DFT results

trirutile MgBi2O6 (uniaxially strained by +1.5% along [110]) was studied in r²SCAN, where its average strain perpendicular to the loading direction equals -0.152 %.
Within r²SCAN, MgPb3SnTe5 (R-3m) (R3m order with 14% unlike pairs) is found to have a formation energy of -0.54 eV per atom.